{"compound": "low-density non-crystalline InGaZnO₄ (mass density 5.24 g/cm³)", "system": "Zn atom (neighbours O at 1.98, 1.98, 2.01 and 2.09 Å; nearest metal Zn at 2.80 Å; 4.44 Å from the defect) at interstitial H (charge 0; as H on metal; nearest metals Zn at 1.7 Å, In at 2.2 Å, Zn at 2.5 Å, Ga at 2.8 Å and In at 3.1 Å)", "method": "LAK on r²SCAN geometries", "remark": "a learned potential made the glass; the structure isn't a minimum in HSE06; this form is never the stable one in HSE06", "local s spin magnetization inside the PAW sphere [electrons]": -0.001, "p contribution to the atom's net spin in its projector augmented-wave (PAW) sphere [electrons]": 0.003, "d-projected spin population within the atomic PAW sphere [electrons]": 0.008}